Computed values

Formula, Space group, Theory, Remark, Computed VBM–CBM gap [eV]
K3NaGa4O8, Pca21, HSE, -, 4.8
CaLaSiI3, #164, r²SCAN, -, 0.0
InSn2Br5, I4/mcm, HSE, -, 2.8
Ti2Fe4GaAs, #123, HSE, -, 1.7
CuWMoO7, #5, r²SCAN, -, 1.1
Sb(BO3)(TeO3), #159, r2SCAN+rVV10, -, 3.5
KBa3Ce3PaAs8, #166, r²SCAN, -, 0.7
RbSnBi, #62, HSE, -, 1.4
PtGa2V2Te7, #194, HSE, -, 0.7
Rb2ErCl5, Pnma, r2SCAN+rVV10, 4f levels left out, 5.4
indium sulfide iodide (InSI), #61, HSE, -, 2.6
Hg2CdZnS4, P-42m, r2SCAN+rVV10, -, 0.8
Rb4FeCrO8, P21/m, r2SCANh, -, 3.2
WNF, #186, HSE, -, 0.0
Mg2GaSbN4, #121, HSE, -, 2.5
Li3Nd2BiTe2O12, #142, HSE, 4f levels left out, 4.5